InGaZnO<sub>4</sub> (space group No. 10), nitrogen interstitial defect (N<sub>i</sub>), with its cations ordered, net spin 2 μB at charge +1 and 1 μB at charge 0, in a metastable form at charge +1
functional: r2SCAN + one-dimensional multiphonon theory with HSE06 coupling
remark: one charge is never the lowest (negative U); other routes probably dominate; such values missed their lab check badly, and real capture can be far faster
electron capture cross section by direct multiphonon emission at room temperature for the defect in charge state +1: 2.3e-15 cm²
σ<sub>p</sub> (direct multiphonon, 300 K, q = 0): 7.9e-18 cm²

Ce-doped polar orthorhombic HfO<sub>2</sub> (Pca2₁) with Ce on 6.25% of cation sites, (001) film at 0% biaxial strain, one quasi-random Hf30Ce2O64 cell, uniform polarization reversal through the tetragonal structure
functional: r2SCAN+rVV10
volume per cation at the transition state: 33.66 Å3
theoretical band gap (at the transition state): 2.67 eV

Si–O bond-breaking step in the wet etching of SiO<sub>2</sub> (modeled by the Si(OSiH<sub>3</sub>)<sub>3</sub>-OH cluster) by aqueous HF with HCl, 3 further explicit waters, etchant at 1 mol/L, its parts already together, associative path
functional: r2SCAN-D4/SMD//B3LYP-D4
remark: this method missed its lab check
ΔG‡ at 25 °C (maximum rise in G from the reactants or any prior minimum): 61.8 kJ/mol
log10 k (Eyring, per bond, k in s⁻¹, 25 °C, 1 M preassociated etchant): 2.0

Mo<sub>5</sub>Si<sub>3</sub> (space group No. 140), (100)-oriented surface, outer planes as cut: Si2/Mo2/Mo2/Si2 at depths of 0.0/0.6/1.0/1.6 Å, axes: 9.7 × 9.7 × 4.9 Å
functional: r2SCAN+rVV10//rev-vdW-DF2
remark: not checked against measurements
γ<sub>surf</sub> (at mid-range chemical potentials): 2.80 J/m²